Formula & Case & Theory & Binding energy of the complex (isolated defects minus complex) for N$_{B}^{+1}$ + N$_{B}^{+1}$ -> (N$_{B}$-N$_{B}$)$^{+2}$ [eV] & Binding energy of the complex (isolated defects minus complex) for N$_{B}^{0}$ + N$_{B}^{+1}$ -> (N$_{B}$-N$_{B}$)$^{+1}$ [eV] & Binding energy of the complex (isolated defects minus complex) for N$_{B}^{0}$ + N$_{B}^{0}$ -> (N$_{B}$-N$_{B}$)$^{0}$ [eV] \\
\hline
h-boron nitride & N$_{B}$-N$_{B}$ complex & DFT-r2SCAN & -0.96 & 0.15 & 0.13 \\